{"compound": "hydroxylated monoclinic HfO2(-111) surface (2.3 terminal OH/nm², 2.3 bridging OH/nm²)", "system": "Hf atom (bonded to 4 O, and to 2 O of the surface) of intact adsorbed Hf(OMe)4, at a coverage of 0.76/nm²", "method": "PBEsol ΔSCF on r2SCAN+rVV10 geometries", "remark": "not checked against measurements; a bond of the surface opens; less sure for a transition metal in a compound", "core-level Hf 4f7/2 binding-energy shift (relative to Hf bonded to 4 O in gaseous Hf(OMe)4) [eV]": -0.15}